At the r2SCAN level, SnBaNa₂S₄ [I4̄2m] shows a net magnetic moment of 0.00 μB per atom.
At the r2SCAN level, ZrNiSiH [P3m1] shows a formation energy of -0.73 eV per atom.
At the r2SCAN+rVV10 level, Ca2Mn4As3P [P4mm] shows a mean electron effective mass of 0.87 electron masses.
At the r2SCAN+rVV10 level, CsNaMoSe4 [I-4] shows a density of 4.06 g/cm³ and a cohesive energy of 3.54 eV/atom.
At the r2SCAN level, Ga₆Yb [P4/nbm] shows a net magnetic moment of 0.00 μB per atom.
At the a learned potential, at 300 K with vibrations, on a structure that the potential relaxed and DFT didn't level, O3-VLiO₂ shows a volume at 300 K with vibrations by a learned potential of 9.02 Å³ per atom.
At the r2SCAN level, TiSr₂BaO₅ [P4/mmm] shows a density of 5.28 g/cm³, an energy above competing phases of 39 meV/atom and a cohesive energy of 5.93 eV/atom.
According to r2SCAN+rVV10, KCaI3 [R-3] has a density of 3.49 g/cm³, an energy above competing phases of 34 meV/atom and a cohesive energy of 3.26 eV/atom. As measured, KCaI3 (Cmcm) has a density of 3.81 g/cm³.